Calculated properties

1. NiCu2O4 (Imma): GGA-PBEsol (remark: doubtful: it includes the strain energy of another functional's geometry) formation energy -0.7 eV per atom
2. HfSTe (P3m1): DFT-LDA (remark: doubtful: it includes the strain energy of another functional's geometry) formation energy -1.2 eV per atom